[HSE06] Co7RhZn4B4 (space group No. 1) (remark: doubtful: it includes the strain energy of another functional's geometry): ΔE_f = 0.1 eV/atom
[HSE06] CdSn5TeS5 (space group No. 8) (remark: doubtful: it includes the strain energy of another functional's geometry): CdSn5Te6–CdSn5S6 mixing energy (C2/m endmembers as reference) = -3.399 meV/atom
[PBEsol] SrRh2SiGe (space group No. 107), neutral Rh vacancy (V_Rh), 25 atoms per supercell: electronic density of states near the Fermi level (within about 0.4 eV) = 0.377 states/eV per atom
[HSE06] BaIrAs2 (space group Cmcm), (001) surface, 11.3 Å film: electronic density of states near the Fermi level (within about 0.2 eV) = 0.367 states/eV per atom
[HSEsol] NiGeP3 (space group Cc), neutral B interstitial, 30-atom cell: electronic density of states near the Fermi level (within about 0.4 eV) = 0.249 states/eV per atom
[PBEsol] Cd5Se3Te2 (space group R3m), (010) surface, 6.6 Å film: ionization energy = 5.5 eV
[MACE-MPA-0 (machine-learned potential)] YScO2 (space group No. 166), neutral Y-on-Sc antisite defect (Y_Sc), 28-atom supercell, referenced to the pure elements: E_form = 0.0 eV
[r2SCAN+rVV10+SOC] Pt5PdSe12 (space group No. 12), As substitutional on Se (As_Se) (site 4 of 4), site fraction 1/24 (remark: doubtful: it includes the strain energy of another functional's geometry): substitution energy E_sub = 0.5 eV